Calculated properties

r²SCAN+rVV10 gives LuVO₄(100) (I4₁/amd) grown on Ca₂GeO₄(101) (Pnma) an ideal work of separation of 1.25 J/m^2, a shortest interatomic distance across the interface of 2.18 Å and an interface dipole (ID) of 2.79 eV.